Simulation summary

compound, symmetry, case, method, cell volume per atom [Å³ per atom]
Al4 Mo2 Pt2 Ti1, "C222, no. 21", under an applied pressure of 4 GPa, HSE06, 14.9